Calculated properties

| Compound | Case | Theory | Bond distance of the new C-C bond in the product state [Å] | Length of the newly formed Cl-C bond in the product [Å] |
|---|---|---|---|---|
| otherwise H-covered 4H-SiC(0001) with bilayer steps | reaction CH3Cl(g) → CH3* + Cl* (dissociative adsorption) at two neighbouring atoms of a step's edge (bare C and bare C), 2.62 nm² cell | r2SCAN+rVV10 | 1.57 | 1.84 |